Relaxed structures from a DFT study of Ge on Al's site next to a vacancy of Al in Al2O3 (R-3c)

They can include metastable forms and reference structures, such as a clean host or a free molecule. Learned potentials proposed many of the starting structures, and made any amorphous part.

A periodic cell (Al74GeO114, charge -1, net moment 1 μB), relaxed in DD-r2SCAN (32.2% exact exchange):
189
Lattice="4.7188 10.8976 -4.2966 7.0782 -9.5354 -4.2966 -11.797 -1.3622 -4.2966" pbc="T T T"
O -0.726 -1.484 -11.817
O 1.636 0.099 -11.844
O -0.921 1.37 -11.698
Al 0.017 -0.042 -10.98
Al -0.001 2.723 -10.738
Al 0.003 -2.728 -10.498
Al -2.388 1.321 -10.486
Al 2.402 1.357 -10.487
O 0.716 1.255 -9.776
O -1.647 2.852 -9.772
O 0.893 4.085 -9.754
O -1.615 -5.328 -9.679
O -3.807 -4.107 -9.665
O 0.92 -4.088 -9.672
O -1.637 -2.834 -9.667
O 3.083 -2.832 -9.67
O -3.993 -1.258 -9.653
O 0.723 -1.257 -9.682
O 5.449 -1.257 -9.661
O 3.283 -0.011 -9.663
O -4.012 1.248 -9.661
O 5.445 1.254 -9.655
O -3.826 4.082 -9.688
O -1.458 -0.006 -9.635
O 3.09 2.83 -9.634
O -1.645 5.35 -9.633
Al -4.706 -5.578 -8.806
Al 0.005 -5.445 -8.829
Al -2.341 -1.36 -8.805
Al 2.334 -1.353 -8.831
Al 7.082 -1.354 -8.813
Al -4.733 2.719 -8.831
Al 4.71 2.736 -8.811
Al -2.365 6.81 -8.818
Al -2.367 4.047 -8.454
Al -2.374 -4.086 -8.368
Al 2.362 -4.081 -8.366
Al -0.023 0.16 -8.361
Al 2.254 3.991 -8.361
Al -4.714 8.186 -8.371
Al -4.72 -0.009 -8.349
Al 4.718 -0.003 -8.35
Al 9.436 0.022 -8.349
O 8.699 3.982 -7.554
O -0.913 -9.537 -7.503
O -0.712 -6.696 -7.521
O -3.265 -5.444 -7.543
O 1.447 -5.441 -7.525
O -5.444 -4.194 -7.502
O -0.725 -4.191 -7.526
O 4.008 -4.189 -7.532
O -3.084 -2.615 -7.512
O 1.637 -2.612 -7.525
O 6.362 -2.629 -7.519
O -5.64 -1.362 -7.512
O 3.805 -1.365 -7.518
O 8.526 -1.356 -7.514
O -0.915 -1.344 -7.514
O -3.102 -0.115 -7.497
O 1.635 -0.093 -7.538
O 6.355 -0.121 -7.511
O -5.447 1.47 -7.517
O 4.008 1.461 -7.502
O 8.709 1.472 -7.503
O -3.271 2.726 -7.546
O 6.163 2.722 -7.514
O -5.446 3.974 -7.526
O 3.981 3.967 -7.517
O -3.074 5.542 -7.528
O 1.617 5.549 -7.54
O -7.797 5.556 -7.522
O -5.626 6.808 -7.528
O -0.903 6.83 -7.499
O -3.079 8.059 -7.516
O -3.087 -8.282 -7.401
O -5.436 -6.701 -7.411
O -0.767 1.428 -7.399
O 1.496 2.736 -7.389
O -0.814 4.072 -7.391
Al -7.123 -6.81 -6.729
Al -2.332 -6.774 -6.683
Al 2.356 -6.813 -6.689
Al -4.721 -2.715 -6.681
Al -0.01 -2.706 -6.702
Al 4.724 -2.719 -6.678
Al 9.439 -2.72 -6.681
Al -7.081 1.352 -6.674
Al -2.364 1.361 -6.673
Al 2.368 1.363 -6.67
Al 7.071 1.353 -6.68
Al -4.711 5.448 -6.696
Al 4.71 5.427 -6.701
Al -2.351 9.537 -6.68
Al 0.056 5.536 -6.616
Al 0.036 2.648 -6.299
Al 2.367 -9.517 -6.188
Al -4.74 -5.403 -6.198
Al 0.001 -5.441 -6.206
Al 4.682 -5.429 -6.226
Al -7.098 -1.362 -6.189
Al -2.356 -1.355 -6.198
Al 2.357 -1.36 -6.215
Al 7.092 -1.378 -6.184
Al -9.4 2.745 -6.225
Al -4.724 2.726 -6.212
Al 4.712 2.718 -6.201
Al -2.364 6.815 -6.21
Al 2.388 6.826 -6.21
Al 7.059 6.816 -6.215
O 5.555 -6.792 -5.478
O 7.855 -5.502 -5.481
O 3.096 -8.053 -5.371
O 0.911 -6.812 -5.374
O -1.638 -5.559 -5.382
O 3.061 -5.544 -5.39
O -8.713 -3.982 -5.375
O -3.996 -3.963 -5.363
O 0.718 -3.972 -5.375
O 5.443 -3.994 -5.351
O -6.169 -2.721 -5.358
O -1.451 -2.728 -5.366
O 3.275 -2.726 -5.378
O -8.728 -1.467 -5.366
O -4.001 -1.467 -5.361
O 0.718 -1.478 -5.38
O 5.446 -1.479 -5.367
O -6.359 0.11 -5.365
O 3.091 0.098 -5.372
O -3.812 1.369 -5.374
O 5.632 1.354 -5.364
O -6.358 2.613 -5.373
O -1.63 2.631 -5.38
O -3.995 4.202 -5.386
O 0.714 4.208 -5.368
O 5.437 4.193 -5.371
O -1.439 5.442 -5.384
O 3.275 5.445 -5.383
O 0.746 6.721 -5.361
O 5.434 6.694 -5.376
O 3.087 8.291 -5.369
O 0.916 9.541 -5.363
O -1.659 0.097 -5.314
O 0.93 1.342 -5.342
O -8.54 1.368 -5.347
O 3.109 2.599 -5.32
Al 2.349 4.08 -4.558
Al 4.823 -8.1 -4.507
Al -2.357 -4.107 -4.539
Al 2.351 -4.082 -4.542
Al -4.721 0.008 -4.525
Al 0.003 -0.003 -4.544
Al 4.717 -0.006 -4.525
Al -9.555 0.054 -4.503
Al -2.359 4.072 -4.55
Al 4.722 8.167 -4.528
Al 2.36 -6.827 -4.08
Al -4.716 -2.713 -4.056
Al -0.007 -2.725 -4.071
Al 4.737 -2.73 -4.061
Al 2.349 1.347 -4.051
Al -7.096 1.35 -4.056
Al -2.358 1.373 -4.057
Al 4.713 5.445 -4.067
Al 0.023 5.428 -4.034
O 1.446 -0.041 -3.252
O -3.111 2.851 -3.265
O 1.672 5.355 -3.258
O 1.631 -5.344 -3.233
O -0.917 -4.091 -3.225
O 3.793 -4.078 -3.231
O -3.079 -2.834 -3.214
O 1.63 -2.839 -3.228
O -0.731 -1.254 -3.217
O 4 -1.261 -3.222
O -5.437 -1.246 -3.214
O -3.277 0.012 -3.209
O 3.988 1.242 -3.207
O -5.45 1.253 -3.223
O -0.723 1.27 -3.208
O 1.62 2.826 -3.211
O -0.903 4.078 -3.212
O 3.808 4.078 -3.221
Al -2.368 -1.352 -2.377
Al 2.365 -1.365 -2.388
Ge 0.001 2.719 -2.188
Al 0.004 -0.045 -1.923
O 0.745 1.395 -1.177
O 0.914 -1.39 -1.084
O -1.623 -0.099 -1.05

A periodic cell (Al74GeO114, charge -2), relaxed in DD-r2SCAN (32.2% exact exchange):
189
Lattice="4.7188 10.8976 -4.2966 7.0782 -9.5354 -4.2966 -11.797 -1.3622 -4.2966" pbc="T T T"
O -0.726 -1.487 -11.822
O 1.635 0.096 -11.848
O -0.917 1.365 -11.706
Al 0.018 -0.044 -10.985
Al -0.001 2.724 -10.737
Al 0.005 -2.732 -10.503
Al -2.385 1.324 -10.489
Al 2.405 1.36 -10.489
O 0.718 1.25 -9.782
O -1.637 2.839 -9.782
O 0.917 4.084 -9.782
O -1.613 -5.328 -9.682
O -3.804 -4.104 -9.666
O 0.92 -4.088 -9.674
O -1.636 -2.834 -9.671
O 3.079 -2.828 -9.666
O -3.993 -1.259 -9.655
O 0.723 -1.259 -9.686
O 5.445 -1.246 -9.659
O 3.282 -0.007 -9.661
O -4.007 1.248 -9.661
O 5.445 1.258 -9.655
O -3.813 4.09 -9.686
O -1.457 -0.013 -9.644
O 3.099 2.832 -9.644
O -1.643 5.355 -9.644
Al -4.707 -5.579 -8.803
Al 0.007 -5.446 -8.832
Al -2.342 -1.36 -8.807
Al 2.335 -1.353 -8.831
Al 7.082 -1.363 -8.82
Al -4.699 2.741 -8.831
Al 4.707 2.739 -8.807
Al -2.367 6.794 -8.807
Al -2.374 -4.085 -8.373
Al 2.367 -4.082 -8.367
Al 9.434 0.021 -8.355
Al -0.021 0.153 -8.365
Al -2.218 4.028 -8.365
Al 2.237 3.993 -8.365
Al -4.711 8.185 -8.373
Al -4.72 -0.002 -8.348
Al 4.721 0.001 -8.348
O -3.261 -5.442 -7.552
O 8.702 3.984 -7.552
O -0.911 -9.538 -7.505
O -0.71 -6.696 -7.526
O 1.446 -5.442 -7.525
O -5.441 -4.192 -7.505
O -0.723 -4.191 -7.53
O 3.999 -4.189 -7.517
O -3.085 -2.617 -7.513
O 1.637 -2.615 -7.524
O 6.368 -2.618 -7.505
O -5.64 -1.361 -7.511
O -0.916 -1.351 -7.519
O 3.808 -1.366 -7.517
O 8.529 -1.354 -7.517
O -3.103 -0.119 -7.497
O 1.637 -0.102 -7.541
O 6.357 -0.117 -7.511
O -5.447 1.471 -7.517
O 4.014 1.459 -7.497
O 8.71 1.471 -7.505
O -3.267 2.719 -7.541
O 6.167 2.724 -7.513
O -5.443 3.976 -7.524
O 3.987 3.97 -7.519
O -7.796 5.554 -7.525
O -3.073 5.555 -7.519
O 1.628 5.556 -7.541
O -5.628 6.808 -7.53
O -0.912 6.833 -7.497
O -3.084 8.066 -7.513
O -3.084 -8.287 -7.41
O -5.438 -6.7 -7.41
O -0.775 1.402 -7.408
O 1.532 2.714 -7.408
O -0.758 4.057 -7.408
Al -7.126 -6.805 -6.688
Al -2.331 -6.773 -6.689
Al 2.356 -6.813 -6.687
Al -4.723 -2.717 -6.678
Al -0.01 -2.708 -6.702
Al 4.727 -2.72 -6.677
Al 9.437 -2.721 -6.687
Al -7.08 1.353 -6.677
Al -2.36 1.361 -6.664
Al 2.36 1.363 -6.664
Al 7.073 1.355 -6.678
Al -4.7 5.448 -6.702
Al -0.001 5.45 -6.664
Al 4.708 5.433 -6.702
Al -2.351 9.535 -6.678
Al -0.001 2.724 -6.41
Al 2.367 -9.517 -6.188
Al -4.74 -5.408 -6.192
Al 0.003 -5.44 -6.207
Al 4.681 -5.429 -6.23
Al -7.099 -1.365 -6.188
Al -2.358 -1.358 -6.199
Al 2.357 -1.36 -6.217
Al 7.09 -1.378 -6.188
Al -9.402 2.747 -6.23
Al -4.717 2.725 -6.217
Al 4.714 2.724 -6.199
Al -2.357 6.807 -6.199
Al 2.358 6.809 -6.217
Al 7.068 6.81 -6.207
O 5.555 -6.791 -5.479
O 7.856 -5.502 -5.479
O 3.097 -8.053 -5.369
O 0.913 -6.81 -5.374
O -1.631 -5.554 -5.389
O 3.06 -5.544 -5.385
O -8.715 -3.977 -5.374
O -3.995 -3.965 -5.365
O 0.721 -3.97 -5.377
O -6.172 -2.724 -5.358
O -1.451 -2.73 -5.369
O 3.274 -2.723 -5.374
O -8.731 -1.464 -5.369
O -4.003 -1.471 -5.362
O 0.716 -1.475 -5.383
O 5.445 -1.476 -5.364
O -6.361 0.108 -5.364
O 3.091 0.097 -5.372
O -3.822 1.361 -5.372
O 0.926 1.358 -5.36
O 5.634 1.356 -5.362
O -6.356 2.612 -5.374
O -1.648 2.605 -5.36
O -3.996 4.203 -5.383
O 0.72 4.21 -5.36
O 5.448 4.196 -5.369
O 3.278 5.445 -5.383
O 0.729 6.716 -5.372
O 5.436 6.696 -5.377
O 3.08 8.284 -5.374
O 0.914 9.541 -5.364
O 5.443 -3.993 -5.349
O -1.665 0.086 -5.314
O -8.54 1.369 -5.349
O 3.117 2.603 -5.314
O -1.454 5.485 -5.314
Al 0.005 0.018 -4.564
Al -2.347 4.073 -4.564
Al 2.34 4.082 -4.564
Al 4.825 -8.097 -4.506
Al -2.356 -4.112 -4.535
Al 2.352 -4.081 -4.536
Al -4.721 0.004 -4.524
Al 4.715 -0.003 -4.524
Al -9.558 0.054 -4.506
Al 4.717 8.165 -4.536
Al 2.365 -6.824 -4.076
Al -4.721 -2.723 -4.051
Al -0.008 -2.72 -4.071
Al 4.738 -2.732 -4.058
Al -7.095 1.349 -4.058
Al -2.358 1.381 -4.061
Al 2.341 1.355 -4.061
Al 0.015 5.437 -4.061
Al 4.718 5.44 -4.071
O 1.446 -0.038 -3.259
O -3.116 2.853 -3.259
O 1.669 5.358 -3.259
O 1.631 -5.342 -3.233
O -0.914 -4.086 -3.227
O 3.794 -4.077 -3.229
O -3.081 -2.83 -3.22
O 1.629 -2.837 -3.229
O -0.732 -1.253 -3.22
O 3.999 -1.26 -3.221
O -5.438 -1.246 -3.214
O -3.277 0.013 -3.208
O 3.986 1.242 -3.208
O -5.452 1.253 -3.221
O -0.723 1.267 -3.207
O 1.622 2.827 -3.207
O -0.901 4.079 -3.207
O 3.809 4.08 -3.22
Al -2.368 -1.357 -2.381
Al 2.362 -1.364 -2.39
Ge -0.001 2.724 -2.195
Al 0.001 -0.042 -1.933
O 0.744 1.396 -1.182
O 0.91 -1.388 -1.089
O -1.624 -0.1 -1.052

A periodic cell (Al74GeO114, net moment 2 μB), relaxed in r2SCAN:
189
Lattice="4.7594 10.9914 -4.332 7.1392 -9.6175 -4.332 -11.8986 -1.3739 -4.332" pbc="T T T"
O -0.923 1.339 -11.959
O -0.734 -1.49 -11.917
O 1.652 0.105 -11.917
Al 0.002 -0.003 -11.079
Ge -2.381 4.122 -10.879
Al -0.004 -2.745 -10.59
Al -2.385 1.327 -10.613
Al 2.364 1.372 -10.581
O -1.634 2.776 -9.857
O -3.92 4.147 -9.857
O -3.831 -4.122 -9.759
O -4.03 -1.26 -9.75
O -1.46 -0.019 -9.758
O -4.031 1.265 -9.753
O 0.918 4.122 -9.752
O -1.649 -5.388 -9.746
O 0.917 -4.122 -9.746
O -1.65 -2.863 -9.749
O 3.101 -2.852 -9.718
O 0.729 -1.262 -9.749
O 5.487 -1.259 -9.743
O 3.298 0.003 -9.743
O 0.714 1.268 -9.749
O 5.485 1.264 -9.743
O 3.104 2.857 -9.749
Al -4.762 -5.489 -8.924
Al -0.003 -5.496 -8.903
Al -2.378 -1.379 -8.906
Al 2.372 -1.367 -8.899
Al 7.138 -1.372 -8.903
Al -4.688 2.816 -8.927
Al -0.097 2.777 -8.926
Al 4.753 2.752 -8.904
Al -2.358 6.772 -8.926
Al -4.767 -8.256 -8.427
Al -2.379 -4.123 -8.429
Al 2.379 -4.112 -8.417
Al -4.752 0.012 -8.43
Al -0.001 0.012 -8.431
Al 4.755 0.004 -8.417
Al 9.515 -0.002 -8.429
Al 2.364 4.123 -8.429
Al -4.755 8.23 -8.43
O -0.926 -9.622 -7.579
O -3.115 -8.361 -7.584
O -5.497 -6.768 -7.584
O -0.731 -6.761 -7.581
O -3.298 -5.505 -7.592
O 1.457 -5.494 -7.586
O -5.46 -4.216 -7.627
O -0.732 -4.233 -7.583
O 4.032 -4.232 -7.586
O -3.105 -2.637 -7.585
O 1.647 -2.632 -7.574
O 6.41 -2.638 -7.587
O -5.679 -1.368 -7.585
O -0.919 -1.37 -7.584
O 3.836 -1.369 -7.575
O 8.596 -1.372 -7.583
O -3.106 -0.118 -7.579
O 1.649 -0.105 -7.58
O 6.407 -0.109 -7.581
O -5.482 1.481 -7.579
O -0.735 1.487 -7.588
O 4.027 1.489 -7.579
O 8.778 1.486 -7.592
O 1.457 2.756 -7.579
O 6.214 2.755 -7.584
O -5.486 4.013 -7.588
O 4.022 4.011 -7.584
O 8.784 4.022 -7.584
O -7.868 5.602 -7.584
O 1.653 5.614 -7.579
O -5.69 6.87 -7.579
O -0.923 6.865 -7.588
O -3.117 8.129 -7.58
O -3.39 2.625 -7.548
O -0.582 3.996 -7.547
O -3.173 5.744 -7.547
Al -2.38 -6.88 -6.741
Al 2.376 -6.869 -6.743
Al -4.76 -2.743 -6.747
Al -0.004 -2.744 -6.743
Al 4.76 -2.746 -6.743
Al 9.522 -2.748 -6.743
Al -7.144 1.371 -6.732
Al -2.356 1.356 -6.729
Al 2.382 1.372 -6.732
Al 7.128 1.379 -6.741
Al -4.788 5.483 -6.729
Al 0.001 5.525 -6.73
Al 4.753 5.494 -6.747
Al -2.382 9.622 -6.732
Al 2.377 -9.617 -6.252
Al -4.718 -5.476 -6.281
Al -0.006 -5.494 -6.257
Al 4.758 -5.496 -6.263
Al -2.382 -1.378 -6.258
Al 2.379 -1.373 -6.252
Al 7.141 -1.371 -6.257
Al -9.52 2.747 -6.252
Al 2.382 6.87 -6.258
Al 7.099 6.897 -6.281
Al -7.132 -1.385 -6.249
Al -4.769 2.74 -6.235
Al 0.009 2.746 -6.235
Al 4.764 2.761 -6.249
Al -2.384 6.88 -6.235
O -6.349 -5.549 -5.525
O 3.108 -8.129 -5.415
O 0.917 -6.871 -5.423
O 5.679 -6.871 -5.426
O -1.655 -5.606 -5.418
O 3.106 -5.606 -5.426
O 7.863 -5.608 -5.414
O -8.79 -4.013 -5.42
O -4.015 -4.001 -5.426
O 0.724 -4.004 -5.427
O 5.489 -4.01 -5.426
O -6.217 -2.762 -5.417
O 3.303 -2.75 -5.415
O -1.458 -2.744 -5.417
O -8.788 -1.487 -5.417
O -4.033 -1.484 -5.417
O 0.729 -1.481 -5.414
O 5.488 -1.482 -5.423
O -6.413 0.109 -5.411
O -1.65 0.108 -5.414
O 3.109 0.112 -5.411
O -8.599 1.372 -5.411
O -3.843 1.365 -5.386
O 0.923 1.373 -5.411
O 5.68 1.378 -5.417
O -6.415 2.635 -5.411
O -1.656 2.636 -5.426
O 3.11 2.637 -5.411
O -4.03 4.237 -5.426
O 0.737 4.234 -5.385
O 5.498 4.242 -5.417
O -1.458 5.492 -5.426
O 3.3 5.494 -5.417
O 0.729 6.762 -5.414
O 5.47 6.768 -5.426
O 3.103 8.355 -5.417
O 0.916 9.617 -5.414
Al 4.765 -8.246 -4.593
Al -2.379 -4.117 -4.574
Al 2.373 -4.126 -4.593
Al -9.522 -0.006 -4.572
Al -4.764 -0.009 -4.567
Al 0 -0.001 -4.571
Al 4.764 0.002 -4.572
Al -2.381 4.122 -4.586
Al 2.387 4.124 -4.567
Al 4.752 8.243 -4.574
Al 2.37 -6.857 -4.095
Al -4.772 -2.753 -4.099
Al -0.002 -2.745 -4.097
Al 4.772 -2.747 -4.095
Al -7.143 1.369 -4.085
Al -2.39 1.37 -4.085
Al 2.383 1.374 -4.085
Al 0.007 5.49 -4.085
Al 4.768 5.489 -4.099
O 1.619 -5.367 -3.295
O -0.925 -4.117 -3.253
O 3.848 -4.123 -3.252
O -3.115 -2.858 -3.252
O 1.655 -2.851 -3.26
O -0.729 -1.264 -3.251
O 4.036 -1.264 -3.252
O -0.732 1.262 -3.254
O -3.112 2.861 -3.254
O -0.924 4.119 -3.254
O -5.495 -1.266 -3.248
O -3.306 -0.004 -3.242
O 1.459 0.001 -3.249
O -5.494 1.26 -3.243
O 4.034 1.263 -3.247
O 1.654 2.857 -3.243
O 3.842 4.119 -3.248
O 1.655 5.384 -3.242
Al -2.383 -1.378 -2.411
Al 2.387 -1.368 -2.409
Al -0.001 2.745 -2.411
Al 0 -0.005 -1.925
O 0.921 -1.377 -1.086
O -1.656 -0.118 -1.095
O 0.73 1.483 -1.091

A periodic cell (Al74GeO114, charge -1, net moment 1 μB), relaxed in r2SCAN:
189
Lattice="4.7594 10.9914 -4.332 7.1392 -9.6175 -4.332 -11.8986 -1.3739 -4.332" pbc="T T T"
O -0.733 -1.498 -11.916
O 1.65 0.099 -11.942
O -0.926 1.379 -11.796
Al 0.019 -0.044 -11.08
Al 0 2.749 -10.829
Al 0.004 -2.754 -10.586
Al -2.409 1.334 -10.573
Al 2.426 1.372 -10.572
O -1.651 2.868 -9.855
O -1.628 -5.373 -9.76
O 0.928 -4.122 -9.752
O 0.728 -1.265 -9.763
O 0.725 1.269 -9.849
O -3.844 4.121 -9.761
O 0.917 4.12 -9.848
O -3.839 -4.14 -9.747
O -1.652 -2.857 -9.749
O 3.108 -2.855 -9.748
O -4.03 -1.268 -9.734
O 5.493 -1.266 -9.741
O -1.471 -0.005 -9.712
O 3.31 -0.01 -9.742
O -4.046 1.258 -9.741
O 5.49 1.264 -9.734
O 3.118 2.855 -9.712
O -1.652 5.396 -9.712
Al -4.748 -5.624 -8.878
Al 0.005 -5.492 -8.905
Al -2.365 -1.372 -8.882
Al 2.356 -1.366 -8.908
Al 7.143 -1.372 -8.894
Al -4.754 2.753 -8.907
Al 4.751 2.76 -8.887
Al -2.386 6.86 -8.891
Al -2.3 4.068 -8.474
Al -2.395 -4.119 -8.439
Al 2.381 -4.116 -8.434
Al -4.762 -0.004 -8.416
Al 4.759 -0.002 -8.417
Al 9.515 0.021 -8.419
Al -0.022 0.143 -8.441
Al 2.28 4.048 -8.446
Al -4.753 8.255 -8.44
O -0.92 -9.619 -7.564
O -0.718 -6.753 -7.584
O -3.292 -5.488 -7.612
O 1.457 -5.488 -7.587
O -5.49 -4.229 -7.565
O -0.732 -4.226 -7.59
O 4.037 -4.224 -7.588
O -3.111 -2.636 -7.575
O 1.649 -2.633 -7.587
O 6.415 -2.649 -7.581
O -5.691 -1.372 -7.574
O -0.923 -1.355 -7.579
O 3.835 -1.376 -7.578
O 8.598 -1.369 -7.58
O -3.129 -0.116 -7.559
O 1.644 -0.094 -7.605
O 6.409 -0.122 -7.573
O -5.492 1.485 -7.578
O 4.036 1.473 -7.563
O 8.785 1.483 -7.564
O -3.288 2.741 -7.605
O 6.215 2.745 -7.577
O -5.487 4.007 -7.587
O 4.017 4.003 -7.581
O 8.776 4.016 -7.614
O -7.862 5.603 -7.586
O -3.096 5.594 -7.585
O 1.639 5.6 -7.606
O -5.674 6.867 -7.59
O -0.914 6.886 -7.561
O -3.107 8.13 -7.578
O -3.112 -8.357 -7.466
O -5.484 -6.757 -7.47
O -0.767 1.437 -7.457
O 1.528 2.778 -7.436
O -0.793 4.082 -7.437
Al -7.186 -6.868 -6.764
Al -2.354 -6.829 -6.751
Al -0.011 -2.73 -6.759
Al -4.746 5.494 -6.756
Al 4.751 5.479 -6.757
Al 2.373 -6.872 -6.744
Al -4.765 -2.738 -6.738
Al 4.765 -2.743 -6.734
Al 9.52 -2.742 -6.741
Al -7.14 1.363 -6.732
Al -2.394 1.368 -6.714
Al 2.382 1.357 -6.722
Al 7.132 1.365 -6.737
Al 0.035 5.538 -6.706
Al -2.371 9.618 -6.738
Al 0.004 2.731 -6.357
Al 0.002 -5.486 -6.256
Al 4.72 -5.475 -6.272
Al 2.376 -1.379 -6.264
Al -4.765 2.749 -6.262
Al 4.756 2.746 -6.254
Al -9.481 2.77 -6.273
Al -2.385 6.872 -6.26
Al 2.395 6.878 -6.262
Al 7.127 6.869 -6.257
Al 2.387 -9.6 -6.236
Al -4.78 -5.451 -6.244
Al -7.16 -1.376 -6.237
Al -2.381 -1.371 -6.249
Al 7.151 -1.389 -6.236
O 5.599 -6.848 -5.516
O 7.927 -5.548 -5.519
O 3.121 -8.123 -5.413
O 0.918 -6.87 -5.418
O -1.65 -5.604 -5.428
O 3.086 -5.591 -5.43
O -8.789 -4.014 -5.419
O -4.029 -3.997 -5.409
O 0.725 -4.004 -5.42
O 5.489 -4.027 -5.392
O -1.463 -2.751 -5.413
O -6.224 -2.747 -5.403
O 3.302 -2.75 -5.42
O -8.806 -1.478 -5.412
O -4.037 -1.481 -5.406
O 0.723 -1.488 -5.427
O 5.491 -1.491 -5.412
O -6.417 0.11 -5.41
O -1.674 0.095 -5.367
O 3.111 0.1 -5.418
O -8.614 1.38 -5.391
O -3.851 1.376 -5.415
O 0.926 1.366 -5.4
O 5.677 1.368 -5.409
O -6.414 2.635 -5.418
O -1.657 2.635 -5.4
O 3.127 2.628 -5.374
O -4.032 4.237 -5.429
O 0.724 4.247 -5.398
O 5.489 4.23 -5.414
O -1.464 5.501 -5.399
O 3.305 5.493 -5.428
O 0.74 6.771 -5.415
O 5.483 6.752 -5.42
O 3.11 8.359 -5.416
O 0.922 9.622 -5.408
Al -2.377 -4.138 -4.578
Al 2.371 -4.118 -4.576
Al -4.765 0.005 -4.563
Al 0.002 0.003 -4.59
Al 4.756 -0.005 -4.565
Al -2.384 4.103 -4.587
Al 2.368 4.125 -4.593
Al 4.76 8.236 -4.572
Al 4.863 -8.17 -4.545
Al -9.637 0.055 -4.543
Al 2.383 -6.884 -4.109
Al 4.778 -2.756 -4.09
Al -4.759 -2.741 -4.086
Al -0.007 -2.748 -4.101
Al -7.158 1.362 -4.088
Al -2.383 1.388 -4.081
Al 2.363 1.361 -4.082
Al 0.023 5.479 -4.075
Al 4.76 5.49 -4.1
O 1.646 -5.39 -3.257
O -0.924 -4.124 -3.253
O 3.827 -4.114 -3.254
O 1.644 -2.864 -3.254
O 1.457 -0.04 -3.285
O -3.144 2.876 -3.285
O 3.842 4.113 -3.25
O 1.686 5.404 -3.284
O -3.107 -2.858 -3.244
O -5.485 -1.258 -3.241
O -0.739 -1.265 -3.247
O 4.033 -1.27 -3.25
O -3.306 0.011 -3.236
O -5.499 1.263 -3.248
O -0.734 1.27 -3.233
O 4.019 1.257 -3.24
O 1.643 2.851 -3.237
O -0.916 4.12 -3.235
Al -2.389 -1.367 -2.4
Al 2.383 -1.377 -2.412
Ge -0.001 2.745 -2.203
Al 0 -0.046 -1.94
O 0.749 1.403 -1.184
O 0.92 -1.401 -1.095
O -1.639 -0.102 -1.058
